Simulation summary

Task: estimate the r²SCAN on HSE06 geometries result for an Au dopant on an Al site (Au$_{\mathrm{Al}}$) in wurtzite aluminum nitride (charge +2, spin 1, about C3v symmetry, nucleus: Al with 4 N at 1.87 to 1.96 Å, 3.11 Å from the atom with the most spin, mean of 3 alike).
Answer: quadrupole coupling eQVzz/h of ²⁷Al 5.85 MHz and net spin on the atom (in its Voronoi cell) 0.003 electrons